First-principles data

crystal & symmetry & case & functional & remark & result \\
\hline
SiH3(NMe2) adsorbed on diamond(100)-(2×1), with one H on each dimer atom & - & molecular adsorption, coverage 0.99 nm⁻² & RPBE-D3//r²SCAN+rVV10 & not checked against measurements & adsorption energy (negative if bound) -0.38 eV \\
12-formula-unit anatase TiO2 cell containing 1 Ba_Ti and 1 oxygen vacancy (V_O) & - & relaxed to zero stress, lowest-energy configuration sampled, SG P1 & r²SCAN+rVV10 & not checked against measurements; the anatase cell is partly reconstructed & smallest of the lattice parameters a, b and c 3.506 Å; median of the lattice constants a, b and c 3.725 Å; largest lattice constant 10.828 Å; cell volume per formula unit 35.32 Å^3; maximum displacement d_max from ideal sites 1.14 Å \\
gaseous CBrI & - & name: bromoiodomethylene & PBE0-D3(BJ)//ωB97X-D3(BJ) & not checked against measurements & VEA 1.86 eV; adiabatic electron affinity (EA_a) 2.18 eV; vertical detachment energy of the anion 2.42 eV \\
bare Ru(0001) & - & I atom (in I3Ti; bonded to Ti, and to 3 Ru of the surface; one of 3 alike) of reacted TiI4 (split into I3Ti (on Ru) and I (on Ru)), coverage 0.99 per nm² & r²SCAN on r²SCAN+rVV10 geometries & other products may be lower & Q_Bader of I (ground state) -0.35 e; net Bader charge of the core-ionized iodine atom, core-hole charge included -0.04 e; number of electrons gained by the adsorbate on core-hole formation from Bader analysis, which overestimates the charge transfer 0.81; max–min spread in initial-state I 3d5/2 chemical shifts among like atoms 0.07 eV \\
wurtzite zinc(II) oxide & - & O-site H, charge +1, defect conc. 1E20 cm-3, w/o free-carrier scattering & r²SCAN + T-matrix and Boltzmann transport & this method missed its lab check on dopants that give free carriers; rough, as an atom is too loosely held to be harmonic & mean rate of pure mass-difference scattering of phonons by defects at 1.5 THz 0.039 ns⁻¹; mean rate of pure mass-difference scattering of phonons by defects at 2 THz 0.11 ns⁻¹; mean rate of pure mass-difference scattering of phonons by defects at 3 THz 0.90 ns⁻¹; mean rate of pure mass-difference scattering of phonons by defects at 4 THz 0.95 ns⁻¹ \\
unimolecular gas-phase decomposition of SiCl2(NH3) to SiCl2 + NH3 & - & - & B2GP-PLYP-D3(BJ)//ωB97X-D3(BJ) & not checked against measurements & bond dissociation energy at 0 K 0.86 eV \\
Hf0.5Zr0.5O2 (Pca2₁) doped with Ti at 6.25% of the cation sublattice & - & lattice-matched to the polar phase's (111) plane under 0% biaxial strain, own minimum-energy orientation, cation disorder from a single Hf15Zr15Ti2O64 SQS & LDA & not checked against measurements & pseudocubic short-axis length 4.975 Å; median of the three pseudocubic lattice parameters 4.996 Å; longest pseudocubic lattice parameter 5.186 Å \\
monoclinic HfO2 & P21/c & C on O's site next to interstitial H, in its lowest form at each charge & DD-r²SCAN & not checked against measurements & (+/3+) level relative to the valence band maximum 2.93 eV; pressure dependence of the (+3/+1) level above EV, d(ET − EV)/dP -5 meV/GPa; d(EC − ET)/dp, +3/+1 level 13 meV/GPa \\
MoZn6 & #225 & - & rev-vdW-DF2 & - & highest phonon wavenumber, LO-TO splitting not included 240 1/cm; zero-point energy 0.027 eV atom⁻¹; vibrational contribution to the molar entropy at 298 K, per mole of formula units 256.1 J/(mol K) \\
amorphous Al2O3 on amorphous InGaZnO4 & - & O atom (bonded to 1 H at 0.97 Å, 1 Al at 1.94 Å, 1 Cu at 2.09 Å and 1 Ga at 2.10 Å; bonded to the added H and Cu; 0.7 Å into the amorphous InGaZnO4 from the interface) at Cu on Ga's site with added H (charge 0; spin moment 1 μB; 1.6 Å into the amorphous InGaZnO4 from the interface) in a stack & PBEsol ΔSCF on HSE06 geometries & atoms' shifts narrowly missed their lab check; one small model of the interface & O 1s initial-state shift referenced to the same atom without the defect 1.03 eV; final-state contribution to the O 1s core-level shift relative to the same atom without the defect 0.47 eV \\
vacancy-compensated Sc-doped Pca2₁ Hf0.5Zr0.5O2, Sc on 6.25% of cation sites and vacancies on 1.56% of O sites & - & (111) film, -3% biaxial strain, Hf15Zr15Sc2O63 SQS cell, homogeneous polarization switching via the tetragonal phase & HSE06 on r²SCAN+rVV10 geometries & - & theoretical electronic band gap (at the transition state) 5.4 eV \\
gaseous 1-ethylcyclopentadiene (EtCpH) & - & C atom (bonded to 3 C), isolated molecule & PBEsol ΔSCF on r²SCAN+rVV10 geometries & - & C 1s binding energy (referenced to the vacuum level, calibrated to one measured line) 290.07 eV; carbon 1s core-electron binding energy shift (ΔCEBE) from C bonded to 4 H in gaseous CH4 -0.77 eV \\
β-phase Ga2O3(001) with an amorphous SiO2 overlayer & - & Si atom (bonded to 4 O at 1.62 to 1.63 Å; 5.8 Å into the amorphous SiO2 from the interface) in a stack & HSE06 ΔSCF & atoms' shifts narrowly missed their lab check; one small model of the interface; the frozen core made Si's shifts 12% too large in test molecules & core-level shift (CLS) of Si 2p from its mean binding energy at interior sites of the amorphous SiO2 0.02 eV \\
gas-phase reaction SiH3Cl + NH3 → SiH2Cl(NH2) + H2 & - & - & transition-state theory on r²SCAN-D4//PBE0-D3(BJ) & not checked against measurements; the barrier from the reactants' complex may be much higher & log10 of the rate per molecule in s⁻¹ at a co-reactant partial pressure of 100 Pa and 200 °C -10.6; log10 of the rate per molecule in s⁻¹ at a co-reactant partial pressure of 100 Pa and 300 °C -8.2; log10 of the rate per molecule in s⁻¹ at a co-reactant partial pressure of 100 Pa and 400 °C -6.5 \\
wurtzite gallium(III) nitride & #186 & Mg-F pair (Mg_Ga–F_i), lowest-energy configuration for each charge state & DD-r²SCAN & not checked against measurements & lowest of the three principal elastic dipole components, charge -1, Fermi level pinned to the VBM (positive = lattice dilation) 12.4 eV; elastic dipole tensor, middle principal component, q = -1, EF at VBM, positive if the defect expands the lattice 14.9 eV; largest principal elastic dipole component, q = -1, Fermi level referenced to and set at the VBM (positive sign for lattice dilation) 20.1 eV \\
corundum (aluminum oxide) & - & C-vacancy pair (C_O–V_O), charge +1, spin 1/2, about C1 symmetry, nucleus: O with 4 Al at 1.87 to 1.98 Å, 2.82 Å from the atom with the most spin & HSE06 & - & ¹⁷O principal hyperfine coupling constant (smallest in magnitude) -6.62 MHz; principal component of A(¹⁷O) with the second-largest magnitude -6.84 MHz; ¹⁷O principal hyperfine coupling constant (largest in magnitude) -15.6 MHz; core contribution to the ¹⁷O Fermi contact term 1.97 MHz \\
SiCl2I2* dissociation to SiClI2* + Cl* on the NiSi(111) surface exposing both Ni and Si & - & - & harmonic transition-state theory on rev-vdW-DF2 & this method missed its lab check on barriers; a lower path, on which other bonds change too, may exist; only an estimate, as no saddle converged & log10 of the forward rate constant in s⁻¹ at 200 °C 7.5; log10 of the forward rate constant in s⁻¹ at 300 °C 8.3; log10 of the forward rate constant in s⁻¹ at 400 °C 8.9; log10 of the reverse reaction rate per site in s⁻¹ at unit coverages and 300 °C -7.0; log10 of the reactive sticking probability at 300 °C -3.4 \\
bare Ru(0001) versus methylated amorphous SiO2 (SiOCH model) with 2.8 Si-CH3 per nm² and 1.4 OH per nm² & - & initial uptake of tricarbonyl(2,3-dimethylbutadiene)ruthenium after the inhibitor trimethoxy(propyl)silane (100 Pa; a full layer wherever it stays), under 10 Pa of precursor & transition-state theory on rev-vdW-DF2//r²SCAN+rVV10 (no better than guessing on published processes) & this method missed its lab check on sticking probabilities; first steps on ideal surfaces, not a film's selectivity; one patch of a glass that a learned potential made; the limits are for a further step that takes 1 s or no time; the slab may have a lower form; this approach missed its lab check on selectivity; uptake on Ru(0001) may be too high; uptake on SiOCH may be too low & log10 uptake-rate ratio, Ru(0001) over SiOCH, at 250 °C (lower bound) -5.4; log10 uptake-rate ratio, Ru(0001) over SiOCH, at 350 °C (lower bound) -4.5; upper bound of log_10(r_Ru(0001)/r_SiOCH), r = uptake rate, at 250 °C -2.9; upper bound of log_10(r_Ru(0001)/r_SiOCH), r = uptake rate, at 350 °C -2.1 \\
unpassivated clean AlN(11-20) surface & - & reaction H2O(g) → OH* + H* (dissociative adsorption; OH goes to the Al atom and H to the N atom) at two bonded surface atoms (bare Al and bare N), lateral cell area of 1.07 nm² & r²SCAN+rVV10 & - & ZPE contribution to the adsorption energy of the precursor state before reaction 0.11 eV \\
dried a-SiO2 with strained, exposed Si sites and 1.4 free OH/nm² & - & reaction MoOCl4 → MoOCl4* (with its Mo=O added across a bond of the surface's Si, which opens), lateral cell area 1.45 nm², under 10 Pa of gas & transition-state theory on optB88-vdW//r²SCAN+rVV10 & r2SCAN+rVV10 missed its lab check on sticking probabilities; one patch of a glass that a learned potential made; the slab has a lower form; with estimated vibrations & log10 of the rate constant from the adsorbed state in s⁻¹ at 250 °C 8.6 \\
CH4 adsorbed on bare CoSi2(111), ending in a Si-Co-Si trilayer & - & coverage 0.91 per nm², intact & r²SCAN+rVV10 & - & Bader charge on the adsorbate (net, positive for electron loss) -0.02 e; adsorbate-induced work function change -0.04 eV \\
Ti-substituted ZnO (P63mc, Zn-site dopant fraction 2.78%, dopant concentration 1.2×10²¹ cm⁻³) & - & periodic dopants in charge state q = 0, undoped lattice parameters from r2SCAN, w/o SOC & LAK on r²SCAN geometries & not checked against measurements & Fermi level position above the conduction band edge of the undoped host in the rigid-band approximation (RBA) at the same electron count 1.645 eV; density of states at the Fermi energy for a rigid-band model of the pristine host with equal electron density 3.1e+21 per eV per cm³ \\
I substitutional at the S site of freestanding single-layer 2H-MoS2 & - & - & HSE06 & such sites, shapes and spins missed their lab check & total spin magnetisation (q = +1) 0.0 μ_B; d(I–Mo) to the nearest neighbour at q = +1 2.74 Å; net Bader charge of I in the +1 charge state -0.12 e; total spin magnetisation (q = 0) 1 μ_B; d(I–Mo) to the nearest neighbour at q = 0 2.80 Å; net Bader charge of I in the 0 charge state -0.21 e \\
monoclinic gallium(III) oxide & - & Ga vacancy, Ga site surrounded by 4 O atoms averaging 1.84 Å away, m_tot(q = -1) = 2 μB, m_tot(q = -2) = 1 μB, q = -1 not in its ground-state configuration & HISS & one charge is never the lowest (negative U); such barriers missed their lab check, and real ones can be far lower & non-radiative electron-capture barrier by Marcus theory, starting from charge state -1 0.53 eV \\